At the TASK on r2SCAN+rVV10 geometries level, a short-circuited TiN(111)/AlN(0001)/TiN(111) capacitor with a wurtzite film and Ti-terminated electrodes (MFM stack with abrupt interfaces, single-domain FE of 16 cation layers, rock-salt-phase TiN strained to the FE lattice) (remark: not checked against measurements; sensitive to spin) shows an out-of-plane electric field Ez inside the film (negative if antiparallel to P) of 1.4 MV/cm.
At the PBE0-D3(BJ)//ωB97X-D3(BJ) level, the gas-phase dissociative electron attachment e⁻ + MoOCl(OtBu) → MoOCl⁻ + OtBu (remark: not checked against measurements; a ground state's spin is unsure) shows a thermochemical threshold Eth(0 K) of 2.85 eV.